With DFT-r2SCAN, we obtain for Au6HfSc in #25 an abs. cross section per particle volume (small sphere in water, 400–700 nm) of 19 μm²/μm³ and an abs. cross section per particle volume (small sphere in water, 700–1350 nm) of 6.0 μm²/μm³.
Calculations on SnRhAgS3 in #63 with DFT-r2SCAN yield a per-atom electron population of the occupied Ag(4d) states of 9.8, a band center ε_4d − EF of occupied Ag states of -4.03 eV, a per-atom electron population of the occupied Rh(4d) states of 7.8, a band center ε_4d − EF of occupied Rh states of -2.75 eV, a per-atom electron population of the occupied Sn(5s) states of 1.5 and a band center ε_5s − EF of occupied Sn states of -6.61 eV.
Calculations on Zn2Pd4Ca in #69 with DFT-r2SCAN yield an Im ε_inter at ħω = 3 eV of 10 and an Im ε_inter at ħω = 5 eV of 4.7.
Calculations on Mn2LiRb3Br8 in #164 with r2SCAN+U+rVV10 yield a mn* parallel to the (001) plane of 0.59 mₑ and an electron effective mass along [001] of 0.54 mₑ.